First-principles data

According to LAK, ordered W0.25Mo0.75Te0.75S0.5Se0.75 (space group Pm, monoclinic) (remark: doubtful: it includes the strain energy of another functional's geometry) has a mixing energy relative to WMo3S5Se3 and WMo3Te5Se3 in the Pm structure of 18.76 meV atom⁻¹.